DFT results

1. Sc$_8$AlInBi$_2$N$_4$ (Imm2, no. 44), +1% (001) biaxial strain: DFT (r2SCAN) largest In–ligand distance in the first coordination shell 3.354 Å, (001) out-of-plane strain -0.664 %
2. BaIrIn2 (Cmcm), +1% biaxial strain in the (001) plane: DFT (r2SCAN) largest In–ligand distance in the first coordination shell 3.106 Å